Calculated properties

rev-vdW-DF2 run on Ni/Si-terminated NiSi(010) with one Si atom in the outermost plane replaced by Ga, axes b < a < c finished: height h of Ga above the top atoms of the bare surface = 0.18 angstrom, distance of Ga from the ideal lattice position = 0.21 angstrom, distance from the gallium atom to its nearest nickel neighbor = 2.41 angstrom, distance from the gallium atom to its nearest silicon neighbor = 2.75 angstrom, QTAIM charge of Ga = 0.29 e, max. host atom displacement = 0.07 angstrom